MACE-MPA-0 (machine-learned potential) run on Ti2W3C2N3 (space group P-6m2) finished: elastic constant C44 = 48.36 GPa, Poisson's ratio (Hill average) = 0.354, longitudinal speed of sound in a polycrystal = 6.108 km/s, transverse speed of sound in a polycrystal = 2.901 km/s, elastic Debye temperature = 450.5 K
PET-OMAD-S (machine-learned potential) run on niobium zirconium carbide (NbZr5C6) (space group P-3m1) finished: shear modulus (Hill average) = 152.2 GPa, Young's modulus (Hill average) = 374.0 GPa, elastic constant C11 = 421.4 GPa, elastic constant C12 = 120.5 GPa, elastic constant C13 = 145.1 GPa, elastic constant C33 = 404.0 GPa
HSE run on Sr2ZnSeO6 (space group Fm-3m) finished: calculated band gap = 2.10 eV
vdW-DF-cx run on thallium arsenide (TlAs) (space group P4/nmm) finished: calculated band gap = 0.00 eV
GGA-PBEsol run on HgCd3ZnTe5 (space group R3m) (remark: doubtful: the gap is so narrow that the bands may be inverted) finished: mean electron effective mass = 0.03 m_e
r²SCAN run on Sc4InB2S (space group P-6m2) finished: density = 3.968 g/cm³, mean distance to the nearest neighbour = 2.561 Å, lattice constant a = 3.428 Å, lattice constant c = 14.32 Å, mean distance from the B site to its 6 nearest neighbours = 2.437 Å
GGA-PBEsol run on SrAlInSnO6 (space group R3), +1% biaxial strain in the (11-20) plane finished: energy relative to the unstrained cell = 1.769 meV/atom, mean in-plane stress, positive in tension = 1.940 GPa
GGA-PBEsol run on lithium indium aluminum selenide (Li2InAlSe4) (space group I-4) finished: mean electronic relative permittivity = 5.607, long-wavelength refractive index (mean over directions) = 2.368, birefringence (extraordinary less ordinary index) = 0.072
mBEEF run on cadmium lead zinc selenide (Cd2Pb2ZnSe5) (space group R3m) finished: mean electron effective mass = 0.68 m_e
PET-MAD-S 1.6+D3(BJ) (machine-learned potential) run on magnesium aluminum fluoride (MgAl2F8) (space group C2/m) finished: volume = 13.6 Å³/atom
optB86b-vdW run on MnCo (space group Pmma) (remark: without LO-TO splitting) finished: highest zone-center phonon frequency = 316 cm-1
GGA-PBEsol run on nickel manganese germanide (Ni4MnGe3) (space group Im-3m) (remark: not the ground state) finished: density of states within about 0.2 eV of the Fermi level = 0.588 states/eV per atom, spin polarisation near the Fermi level = -5.50 %, shear modulus (Hill average) = 36.42 GPa, Young's modulus (Hill average) = 102.0 GPa, elastic constant C11 = 187.2 GPa, elastic constant C12 = 163.1 GPa
r²SCAN+SOC run on Ta-Mo compound Ta3Mo5 (space group Amm2) finished: volume = 16.4 Å³/atom
HSE run on Cs2PdH3Cl (space group Amm2) finished: lowest optical phonon at the zone centre (negative if imaginary) = 44.12 cm⁻¹
PET-MAD-S 1.6+D3(BJ) (machine-learned potential) run on GaAlAsSb (space group Pmc21) finished: formation energy = -0.33 eV/atom
MS-PBEl run on potassium lithium copper bromide (KLiCu2Br4) (space group I222) finished: formation energy = -0.97 eV/atom